Computed values

Zn4Si2O7(OH)2·H2O (space group Imm2)
functional: BEEF-vdW
single-crystal elastic constant C33: 117 GPa
single-crystal elastic constant C44: 16.7 GPa
single-crystal elastic constant C66: 23.0 GPa